First-principles data

gaseous InOCl (name: chlorooxoindium) was studied in ωB97M-V//ωB97X-D3(BJ) (remark: not checked against measurements; spin-contaminated), where its E(neutral) − E(anion) at the anion's equilibrium geometry equals 3.21 eV.

Within CCSD(T)//ωB97X-D3(BJ), gaseous NiCl (name: nickel monochloride) (remark: not checked against measurements; a ground state's spin is unsure; not a one-electron transition, so may not be a spectrum's first strong band) is found to have an E(neutral) − E(anion) at the anion's equilibrium geometry of 1.52 eV.

gaseous InMe(NH3) (name: ammine(methyl)indium) was studied in CCSD(T)//ωB97X-D3(BJ) (remark: not checked against measurements; the ion is at best metastable), where its vertical photodetachment energy of the anion (loosely associated fragments) equals 0.25 eV.

gaseous TaClBr2 (name: dibromochlorotantalum) was studied in r2SCAN-D4//ωB97X-D3(BJ) (remark: not checked against measurements), where its E(neutral) − E(anion) at the anion's equilibrium geometry equals 1.83 eV.